crystal  space group  system  theory  remark  heat of formation [eV/atom]  experimental value
Co3Ru3Al5Ge  No. 35  -  r2SCAN  -  -0.58  -
Ru2Pt2Ni5  No. 12  -  r2SCAN  doubtful: it includes the strain energy of another functional's geometry  0.07  -
Bi5SnS5  C2/m  -  r²SCAN+SOC  doubtful: it includes the strain energy of another functional's geometry  -0.12  -
B2 MoW  -  -  HSE06  -  -0.01  -
CuSi2  Fm-3m  -  PET-OMat-S (machine-learned potential)  -  0.20  -
Y3Co3Sn  No. 63  -  HSE06  doubtful: it includes the strain energy of another functional's geometry  -0.28  -
TiWMn4  P-3m1  -  PBEsol  -  -0.23  -
Hf4Fe4Cu2Rh2AlIn3  No. 42  -  PET-OMat-S (machine-learned potential)  not the ground state  -0.30  -
Ga3In3As4Sb2  No. 156  -  PET-OMAD-S (machine-learned potential)  -  -0.14  -
NaSnSb  No. 186  -  r2SCAN  -  -0.32  -
UNi5Si3  No. 123  -  r2SCAN  doubtful  -0.53  -
AlB4P3As2  R3m  -  PET-MAD-S 1.6 (machine-learned potential)  -  -0.25  -
Hg3Zn3Se4Te2  Cm  -  PET-MAD-S 1.6+D3(BJ) (machine-learned potential)  -  -0.45  -
RbBaCl3  No. 127  -  PET-OMAD-S (machine-learned potential)  -  -2.27  -
NiSe2 (nickel diselenide)  No. 205  -  rVV10  -  -0.21  formation enthalpy -26 kcal/mol (298 K)
CsAgAu2Se2  C2/m  C2/m order with 33% unlike pairs  PBEsol  -  -0.40  -
La2CdSi2  No. 12  -  MS0  doubtful: it includes the strain energy of another functional's geometry  -0.51  -
ZnTlGaSe2Te2  No. 5  -  LDA  doubtful: it includes the strain energy of another functional's geometry  -0.33  -
C16H11IO  No. 1  -  r²SCAN+D3(BJ)  -  -0.08  -
WCu3Ni4  No. 139  -  r2SCAN  doubtful: it includes the strain energy of another functional's geometry  0.07  -
HfFeBC  P4/nmm  -  PET-OMat-S (machine-learned potential)  not the ground state  -0.59  -
1T-chromium disulfide  -  -  RPA@PBEsol  doubtful: it includes the strain energy of another functional's geometry  -0.70  -
Sr2SnS3  C2/m  -  PBEsol  -  -1.59  -
In2SnN  No. 194  -  optPBE-vdW  -  0.23  -